Simulation summary

DFT-LDA predicts that Ta2CO (P4/mmm) (remark: doubtful: it includes the strain energy of another functional's geometry) has a mixing energy relative to TaC and TaO in the Fm-3m structure of -56.11 meV atom⁻¹. DFT (PBEsol) predicts that Ta4CO3 (#221) (remark: doubtful: the cell and its end members may not have kept one structure) has a mixing energy relative to TaC and TaO in the Fm-3m structure of -34.59 meV atom⁻¹.